Calculated properties

- LaAl3Te6 (110) (I422): DFT-r2SCAN surface energy 0.31 J/m2
- Fe3Co (111) (P4/mmm): DFT-r2SCAN surface energy 2.65 J/m2
- Cs2W2O7 (100) (P2_12_12): r²SCAN+U+rVV10 surface energy 0.30 J/m2
- Bi2MgTe4 (131) (Cmc2_1): r²SCAN+rVV10 (remark: perhaps lowered by a distortion) surface energy 0.40 J/m2
- Li3In17N18 (Pm), (110) surface: DFT-r2SCAN surface energy 1.48 J/m2
- Bi8Ge3O18 (001) (P1): DFT-r2SCAN (remark: may be polar) surface energy 0.47 J/m2
- AgBe2AlS4 (103) (I-4): DFT-r2SCAN surface energy 0.62 J/m2
- BaCa2N2 (01-11) (P-3m1): DFT-r2SCAN surface energy 0.55 J/m2
- La2Zn3Cl12 (C2/c), (001) surface: r²SCAN+rVV10 surface energy 0.32 J/m2
- LiAlTeSe (010) (Pna2_1): r²SCAN+rVV10 surface energy 0.51 J/m2
- TiTaFeCoAs2 (101) (Pmm2), nonmagnetic calculation: DFT-r2SCAN (remark: may be polar) surface energy 2.19 J/m2
- Ta4CN3 (10-10) (P-6m2): DFT-r2SCAN surface energy 2.79 J/m2
- Ra3ZnTe4 (001) (Pnma): r²SCAN+rVV10 surface energy 0.39 J/m2
- Nb2Fe2GeSi (011) (Pmc2_1): DFT-r2SCAN surface energy 2.51 J/m2
- RbKSn2 (001) (I4_1/acd): r²SCAN+rVV10 surface energy 0.33 J/m2
- RbKLa2S4 (010) (Pnma): r²SCAN+rVV10 surface energy 0.56 J/m2
- Mg3Ni2 (Cmmm), (111) surface, no spin: DFT-r2SCAN surface energy 0.89 J/m2
- ReOsSi2P (110) (Pbcn): DFT-r2SCAN (remark: may be polar) surface energy 2.13 J/m2
- CuCrO4 (112) (Cmcm): r²SCAN+U surface energy 0.41 J/m2
- ZrTcN3 (130) (Cmcm): DFT-r2SCAN (remark: perhaps lowered by a distortion) surface energy 1.30 J/m2
- SrY2Te4 (I-42d), (321) surface: r²SCAN+rVV10 surface energy 0.57 J/m2
- Ga2AlN3 (010) (Cmc2_1): r²SCAN+rVV10 surface energy 2.26 J/m2
- Ti2ZnN MAX phase (0001): DFT-r2SCAN surface energy 1.97 J/m2
- Mo2Tc2C3 (20-21) (P6_3/mmc): DFT-PBEsol surface energy 3.42 J/m2
- Hf2RuPdAs2 (I-42d), (110) surface: DFT-r2SCAN surface energy 1.75 J/m2
- BaCu2O2 (101) (I4_1/amd): DFT-r2SCAN surface energy 0.84 J/m2
- NaMo3O2N2 (001) (P2_1/m): DFT-PBEsol surface energy 4.01 J/m2
- BaZnO2 (10-10) (P3_121): DFT-r2SCAN surface energy 0.98 J/m2
- Ir4Zn3Ga (Im-3m), (310) surface: DFT-r2SCAN surface energy 2.30 J/m2
- LiIn7Ge7O24(SO4) (P1), (01-2) face: DFT-r2SCAN surface energy 0.92 J/m2
- ZrGeSb (001) (P4/nmm): DFT-PBEsol surface energy 0.99 J/m2
- CsRb3Cd4Cl12 (12-1) (Pm): r²SCAN+rVV10 surface energy 0.40 J/m2